Crystal; Space group; experiment; Theory; Remark; Result
ScFeGe2; No. 55; -; r2SCAN; -; "largest atomic moment 2.39 μB; magnetisation 0.00 T; size of the spin polarisation at Fermi level 0.00 %; lead of parallel spins over the best other order -33 meV per magnetic atom"
Mn3Cr2Ge3O12; Ia-3d; "saturation moment per atom 0.51 μB (garnet, extrapolated to 0 K; not saturated at 60 kOe)"; r²SCAN+U; -; "largest atomic moment 4.41 μB; magnetisation 1.12 T; lead of parallel spins over the best other order 1 meV per magnetic atom"
LaMnSbO6; No. 149; -; r²SCAN+U; -; "largest atomic moment 2.63 μB; magnetisation 0.00 T; lead of parallel spins over the best other order -2 meV per magnetic atom"
TiSCl; Pmmn; -; r²SCAN+rVV10; -; "largest atomic moment 0.52 μB; magnetisation 0.00 T; size of the spin polarisation at Fermi level 0.00 %; lead of parallel spins over the best other order -13 meV per magnetic atom"
Ca3MnO4; No. 12; -; r²SCAN+U; -; "largest atomic moment 4.34 μB; magnetisation 0.00 T; lead of parallel spins over the best other order -3 meV per magnetic atom"
Yb2ZnSe4; Fd-3m; -; r2SCAN; -; "largest atomic moment 0.64 μB; magnetisation 0.00 T; lead of parallel spins over the best other order -18 meV per magnetic atom"
Fe7Ni3; No. 12; Fe0.7Ni0.3 (alloy, fcc, Fm-3m): saturation moment per atom 1.16 μB (powder, 5 K, 5 μm single-crystal particles, magnetization curve extrapolation); r2SCAN; -; "largest atomic moment 2.99 μB; magnetisation 2.23 T; size of the spin polarisation at Fermi level 60 %; lead of parallel spins over the best other order 77 meV per magnetic atom"
Li4V7O12; No. 2; -; r²SCAN+U; -; "largest atomic moment 2.12 μB; magnetisation 0.05 T; lead of parallel spins over the best other order -79 meV per magnetic atom"
Hf3MnIr2; No. 164; -; r2SCAN; -; "largest atomic moment 0.86 μB; magnetisation 0.00 T; size of the spin polarisation at Fermi level 0.00 %; lead of parallel spins over the best other order -9 meV per magnetic atom"
LaCrO4; P21/c; -; r²SCAN+U; the magnetic order is undecided; "largest atomic moment 0.77 μB; magnetisation 0.14 T; lead of parallel spins over the best other order 2 meV per magnetic atom"
Fe7Co; No. 166; -; r2SCAN; -; "largest atomic moment 2.89 μB; magnetisation 2.56 T; size of the spin polarisation at Fermi level 61 %; lead of parallel spins over the best other order 149 meV per magnetic atom"
MnZrO3; R3c; -; r2SCAN; -; "largest atomic moment 4.08 μB; magnetisation 0.00 T; lead of parallel spins over the best other order -48 meV per magnetic atom"
Mn2Co4NiSiB2; No. 127; -; r2SCAN; -; "largest atomic moment 3.44 μB; magnetisation 1.16 T; size of the spin polarisation at Fermi level 47 %; lead of parallel spins over the best other order 47 meV per magnetic atom"
LiNiCoF6; P42nm; -; r²SCAN+U; -; "largest atomic moment 3.13 μB; magnetisation 0.00 T; lead of parallel spins over the best other order -36 meV per magnetic atom"
spinel CoFe2O4; Fd-3m; saturation magnetisation 0.53 T (spinel, 298 K); r2SCAN; -; "largest atomic moment 3.86 μB; magnetisation 1.08 T; size of the spin polarisation at Fermi level 10 %; lead of parallel spins over the best other order -145 meV per magnetic atom"
TmRu2; No. 194; -; r2SCAN; 4f moments left out; "largest atomic moment 0.09 μB; magnetisation 0.03 T; size of the spin polarisation at Fermi level 10 %"